1. α-cristobalite SiO$_{2}$(101) surface with a single-silanol density of 4.9 nm⁻², reaction O-Mn(EtCp)* + N2H4 → O-Mn(NHNH2)* + EtCpH (co-reactant's ligand exchange; following O-H* + Mn(EtCp)2 → O-Mn(EtCp)* + EtCpH; the grafted Mn is bonded to one O and one OH of the surface), lateral cell area of 1.63 nm²: HSE06-D3(BJ)//r2SCAN+rVV10 (remark: r2SCAN+rVV10 missed its lab check on barriers) forward reaction barrier from the adsorbed state 1.10 eV, apparent barrier referenced to separated reactants 0.20 eV, E$_{b}$,rev referenced to the adsorbed products 0.23 eV, overall energy barrier including desorption (largest rise from any state to a later one) 1.77 eV
2. a-ZnSnO$_{3}$, reaction Zn-O + H2 → Zn-H + H-O of one molecule with one Zn-O bond, at the bond with the lowest TS energy found: r2SCAN+rVV10 (remark: barely checked against measurements; a learned potential made the glass; probably about 0.2 eV too low, to judge by coupled cluster on molecules; the search is unsure in glasses with a metal; reducing the cations instead may be far more favourable; the molecule may have easier ways to react) energy barrier relative to the most stable pre-reaction complex at the bond 0.34 eV